Compound & Space group & System & Theory & Remark & Result \\
\hline
BeMgP4Sn2 & I-4, tetragonal & self-localized electron & r2SCAN meta-GGA & no self-trapped carrier was found & trapping energy 0.00 eV \\
α-magnesium pyrovanadate & - & small hole polaron & r2SCAN meta-GGA & - & trapping energy 0.53 eV; level position above the VBM 1.36 eV; lattice distortion energy 0.83 eV; hopping barrier 0.21 eV \\
Cl3NbSe & P2/c, monoclinic & self-localized electron & r2SCAN+rVV10 & no self-trapped carrier was found & trapping energy 0.00 eV \\
rooseveltite (bismuth arsenate) & - & self-localized electron & r2SCAN meta-GGA & - & trapping energy 0.97 eV; level depth from the CBM (E_CBM − E) 3.29 eV; lattice distortion energy 2.32 eV; hopping barrier 0.97 eV \\
Mg3SeTe2 & Cc, monoclinic & small hole polaron & r2SCAN+rVV10 & - & trapping energy 0.09 eV; level position above the VBM 0.36 eV; lattice distortion energy 0.27 eV \\
α-PbO & P4/nmm & self-trapped hole & r2SCAN+rVV10 & no self-trapped carrier was found & trapping energy 0.00 eV \\
stephanite (Ag5S4Sb) & - & small hole polaron & r2SCAN meta-GGA & no self-trapped carrier was found & trapping energy 0.00 eV \\
Mg6O8Ti & Fm-3m, cubic & small hole polaron & r2SCAN meta-GGA & - & trapping energy 0.58 eV; level position above the VBM 1.93 eV; lattice distortion energy 1.35 eV; hopping barrier 0.17 eV \\